Calculated properties

Formula; Space group; Case; Theory; Remark; Calculated bandgap energy [eV]
trigonal InGaAlAs₃; P3m1, No. 156; -; WC; doubtful: the gap is so narrow that the bands may be crossed or inverted; 0.09
monoclinic Ca₄GeTe₂S₃; C2, No. 5; uniaxial strain ε = -1.6% along [100]; HSE06; -; 2.49
monoclinic PdPt₅; C2/m, No. 12; pressure: 2.5 GPa; r2SCAN; -; 0.00
monoclinic Sc₆S₂Se₂Te₅; C2/m, No. 12; pressure: 1.5 GPa; rev-vdW-DF2; -; 0.22